First-principles data

DD-PBE0 on HSE06 geometries predicts that the Nb-Mg pair (Nb_Hf–Mg_Hf) in monoclinic HfO₂ (P2₁/c) (charge -2, spin 1/2, about C1 symmetry, nucleus: Mg with 6 O at 2.05 to 2.28 Å, part of the defect, 3.78 Å from the atom with the most spin) (remark: the isotropic part lacks core polarization) has an A_iso(²⁵Mg) of -1.02 MHz and an axial component b of the ²⁵Mg hyperfine tensor (A∥ = A_iso + 2b) of -0.14 MHz.
r2SCAN+rVV10 gives SiH₂Cl₂ on AlN(0001) carrying F at a 3:4 ratio to the top Al atoms (adsorbed as the whole molecule, 1.00 per square nanometre) (remark: the slab has an unscreened polarization field; at best metastable, as a reacted form is lower in r2SCAN+rVV10; a bond of the surface opens) a d_min(Cl_ads-Al_surf) of 2.36 Å, a largest change in Si-Cl bond length on adsorption of 0.056 Å and a largest change in Si-H bond length on adsorption of -0.012 Å.
DD-PBE0 on HSE06 geometries predicts that the Li-Zr pair (Liᵢ–Zr_Si) in α-quartz SiO₂ (P3₂21) (charge 0, spin 1/2, about C2 symmetry, nucleus: Zr with 4 O at 1.95 to 2.08 Å, part of the defect and with the most spin) (remark: not checked against measurements) has a CQ(⁹¹Zr) of -59.7 MHz.
PBEsol on r2SCAN geometries predicts that an interstitial Fe atom in fluorinated silicate glass (SiOF) containing 7% F (most stable site in each amorphous cell, cell-averaged) (remark: not checked against measurements; the glass is a bond-switching model) has a (+2/+1) CTL above the VBM of 2.07 eV, a (+1/0) CTL above the VBM of 3.44 eV and a (0/-1) CTL above the VBM of 4.67 eV.
LAK on r2SCAN geometries gives a Ga atom (with a share of the trapped electrons; neighbours O at 1.89, 1.89 and 1.91 Å; nearest metal Ga at 2.38 Å; 1.74 Å from the defect) at an O vacancy holding one H (charge -1; as H on metal; the missing O was bonded to 2 Ga and 1 Zn; nearest metals Ga at 1.5 Å, Ga at 1.7 Å, Zn at 2.3 Å, Ga at 3.2 Å and Ga at 3.3 Å) in amorphous 1:3:2 indium-gallium-zinc oxide (remark: such values missed their lab check; a learned potential made the glass; metals trap two of the electrons, and in HSE06 such forms are almost never as stable as charge +1) a ⁷¹Ga C_Q of -25.7 MHz and an EFG asymmetry parameter η of 0.22.
HSE06-D3(BJ) gives the band of the antisymmetric C-H stretch of CH3 bonded to Mg and Si (mixed with the antisymmetric C-H stretch of CH3 bonded to Si; 2 modes per cell) at the reacting site after the step SiMe3(NMe2) → SiMe3* + NMe2* on pristine MgO(100) (cell area 1.4 nm²) (remark: such values missed their lab check in r2SCAN+rVV10; the product may have lower forms) an intensity-weighted mean harmonic frequency of 3107 1/cm.
RPBE//rev-vdW-DF2 gives Ru(dmbd)(CO)3 adsorbed on Al-terminated RuAl(100) precovered with 16.1 H per nm² (1.61 nm² cell, dmbd: 2,3-dimethylbutadiene) (remark: the same calculation in rev-vdW-DF2 missed its lab check on clean surfaces) an Ead (negative = bound) of -0.22 eV and an adsorption energy difference from the bare surface (positive if weaker) of -0.47 eV.
r²SCAN gives Ca incorporated on the Al sublattice (Ca_Al) in alpha-AlF₃ a shortest Ca–F separation, defect charge 0 of 2.11 Å, a Ca off-site displacement, q = 0 of 0.06 Å, a shortest Ca–F separation, defect charge -1 of 2.13 Å and a Ca off-site displacement, q = -1 of 0.00 Å.
optB88-vdW on rev-vdW-DF2 geometries gives an ordered monolayer of the sulfonic acid C4H10O3S (R-SO3H → RSO3* + H*, R = butyl, H* on a surface anion) on bare tetragonal SrTiO3(001), TiO2-ended (areal density 3.3 nm⁻², 1-molecule supercell) (remark: not checked against measurements) a monolayer formation energy per molecule from the uncoated substrate and the vapor (negative values favorable) of -3.29 eV.
r²SCAN predicts that an In atom (neighbours O at 2.04, 2.09, 2.12 and 2.12 Å; nearest metal In at 3.10 Å; 3.42 Å from the defect) at interstitial H (charge +1; as a hydroxyl; nearest metals In at 2.6 Å, In at 2.6 Å, In at 2.6 Å, In at 2.7 Å and In at 2.8 Å) in amorphous In₂O₃ (a-In₂O₃) (remark: not checked against measurements; a learned potential made the glass; without the cell's charged background, about 0.2 eV higher per unit of positive charge; with the core hole its sign may differ) has an initial-state ΔBE(In 1s) vs. the In mean in the defect-free film of 0.46 eV and an initial-state In 1s core-level binding energy shift relative to the same atom in the defect-free structure of 0.55 eV.
HSE predicts that N substituting for O near the a-Al₂O₃/a-InGa₃Zn₂O₈ interface (2.5 Å into the amorphous InGa3Zn2O8 from interface 1, at a site bonded to 2 Ga + 2 Zn, Fermi level at the VBM of amorphous InGa3Zn2O8, against N2 molecules and O2 molecules) (remark: one site in one model; includes a wider rearrangement of the stack; not checked against measurements) has an E^f (q = +1) of 2.64 eV.
r2SCAN+rVV10//rev-vdW-DF2 predicts that the gas-to-solid reaction forming one MoSi₂(s) from MoCl₄(g) and 4 SiH₃N(CH₃)₂(g), with 4 CH₃NCH₂(g), 2 SiCl₂(g) and 8 H₂(g) as by-products (remark: this method missed its lab check, putting depositions too far uphill) has an electronic energy change of the reaction, ΔE of 5.71 eV, a reaction free energy at 200 °C with each gas at 1 bar of -0.61 eV, a reaction free energy at 300 °C with each gas at 1 bar of -1.71 eV and a reaction free energy at 400 °C with each gas at 1 bar of -2.82 eV.
r²SCAN predicts that the N-N pair (N_O–N_O) in rutile SnO₂ (charge state +2, C1 symmetry) has a nitrogen–nitrogen bond distance in the defect centre of 1.286 Å and a net μ_spin of 2 Bohr magnetons.
HSE06 on r2SCAN+rVV10 geometries gives (Ga, Gd) co-doped layered hexagonal AlN with 16.7% Ga and 16.7% Gd on the cation sites, layers held flat (fully relaxed, single Al₃₂Ga₈Gd₈N₄₈ SQS) (remark: not checked against measurements) a ΔE vs. wurtzite (B4) of 288.4 meV per formula unit.
r²SCAN gives an ordered substitutional alloy with Ge occupying 1/8 of the In sites in InP (F4̄3m) (charge-neutral In₇GeP₈ cell with F4̄3m symmetry, under [111] uniaxial tensile stress, remaining stresses zero) an energy relative to the unstrained structure at 15% tensile strain of 141.2 meV atom⁻¹, an energy relative to the unstrained structure at 17.5% tensile strain of 183.9 meV atom⁻¹ and an energy relative to the unstrained structure at 20% tensile strain of 227.1 meV atom⁻¹.
HSE06//r2SCAN+rVV10 gives the reaction O(surface) + 2 HF(g) → 2 F(surface) + H2O(g) on hexagonal La₂O₃(0001), initially bare, with 3.3 O per nm² each replaced by 2 F (1.20 nm² surface cell) (remark: not checked against measurements; a rebuilt layer, which a real surface needn't reach) a ΔEr averaged over coverage from 0 to this value of -3.27 eV and a mean reaction energy between 1.7 nm⁻² and this coverage of -4.05 eV.
r2SCAN ΔSCF on r2SCAN+rVV10 geometries predicts that a Si atom (in H8NSi3; bonded to 2 H and N, and to O of the surface; Si-N 1.76 Å, Si-surface O 1.69 Å) of reacted trisilylamine (split into H8NSi3 (on O and Zn) and H (on Zn)) on hydroxylated wurtzite ZnO(0001), with 5.6 bridging OH per nm² (coverage 0.92 per nm²) (remark: not checked against measurements; the slab has an unscreened polarization field; other products may be lower) has a Si 2p3/2 binding energy shift relative to Si bonded to 3 H and N in gas-phase SiH₃(NSi₂H₆) of -2.18 eV, a Si 2p3/2 initial-state shift with respect to Si bound to 3 H and N in the gas-phase SiH₃(NSi₂H₆) molecule of -0.73 eV and a ΔEFS(Si 2p3/2) vs. Si(3 H, N) in SiH₃(NSi₂H₆)(g) of -1.45 eV.
DD-PBE0 on HSE06 geometries gives Mn on Ga's site next to a vacancy of N in wurtzite GaN (P63mc) (charge -1, spin 2, about C1 symmetry, nucleus: Ga with 3 N at 1.95 to 1.98 Å, 2.83 Å from the atom with the most spin) (remark: may be spin-contaminated) an e²qQ/h for ⁶⁹Ga of 19.8 MHz and a net spin within the atom's Voronoi cell of -0.039 electrons.
PBEsol (partly with r2SCAN force constants) + T-matrix and Boltzmann transport gives W incorporated on the Ga sublattice (W_Ga) in GaSb-I (q = +1, S = 2/2, without phonon–carrier scattering, n_def = 1×10²⁰ cm⁻³) (remark: the same calculation in r2SCAN missed its lab check on dopants that give free carriers; the defect's scattering is probably a little low; leaves out scattering by the defect's spin or reorientation; the host's gap nearly or wholly closes in this functional) a mode-averaged phonon-defect scattering rate at ν = 0.5 THz of 0.21 ns⁻¹, a mode-averaged phonon-defect scattering rate at ν = 1 THz of 8.8 ns⁻¹, a mode-averaged phonon-defect scattering rate at ν = 1.5 THz of 64 ns⁻¹, a mode-averaged phonon-defect scattering rate at ν = 2 THz of 52 ns⁻¹ and a mode-averaged phonon-defect scattering rate at ν = 3 THz of 16 ns⁻¹.
HSE06 at r2SCAN's lattice gives the N-Mg pair (N_C–Mg_C) in cubic C (Fd3̄m) (q = 0, point group Cs, approximately C_3v) a mean separation of the defect's nitrogen atom from 3 neighbouring carbon atoms of 1.479 Å.
r²SCAN predicts that the Cl-C pair (Cl_O–C_Al) in alpha-Al₂O₃ (charge state 0, C1 symmetry) has a mean separation of the defect's carbon atom from 2 neighbouring oxygen atoms of 1.396 Å and a net μ_spin of 0 Bohr magnetons.
r²SCAN predicts that vacancy-mediated Ga diffusion in hexagonal MoC (P6̄m2) (substitutional on the C site, paired with V_C) has a gallium Bader net charge in the minimum-energy state of -0.21 e, a μ(Ga) in the lowest-energy state of 0 Bohr magnetons, a ΔV_rel (ground state) of 10.6 Å^3, a shortest Ga-Mo distance in the lowest-energy state of 2.33 Å and a shortest Ga-C distance in the lowest-energy state of 2.82 Å.
r²SCAN predicts that an O atom (bonded to 3 In; 3.99 Å from the defect) at interstitial H (charge -1; as a hydroxyl; nearest metals Zn at 2.6 Å, In at 2.9 Å, In at 2.9 Å, Ga at 3.0 Å and In at 3.1 Å) in amorphous 3:1:1 indium-gallium-zinc oxide (remark: such values missed their lab check; a learned potential made the glass; it may ionize in a larger cell; metals trap two of the electrons, and in HSE06 such forms are almost never as stable as charge +1) has a ¹⁷O quadrupole coupling constant (C_Q) of 3.71 MHz and an EFG asymmetry parameter η of 0.64.
harmonic transition-state theory on optB88-vdW//rev-vdW-DF2 predicts that HI* → H* + I* on PF₃-precovered Ru(0001) (2.9 PF₃/nm²) (surface cell area 1.02 nm²) (remark: the same calculation in rev-vdW-DF2 missed its lab check on clean surfaces' barriers; any barrier to entering the layer is left out; the saddle is mainly another motion than the bond's breaking) has a log10 of the reactive sticking probability at 300 °C, assuming no blocking by the layer of 0.0.